Compound & System & Functional & Remark & Nearest-neighbor C-Be distance (charge state -2) [Å] & Displacement of C from the lattice site in charge state -2 [Å] \\
\hline
bromellite (beryllium oxide) & C_O defect & hybrid DFT (HSE06) & this charge state isn't settled & 1.65 & 0.12 \\